DFT results

Q: What does MGGAC give for Na3TlI4 (sodium thallium iodide) (space group Cmmm)?
A: The electron band mass is 0.55 m0.

Task: estimate the r2SCAN result for CaGeF6 (space group Fm-3m).
Answer: E_f -3.29 eV atom⁻¹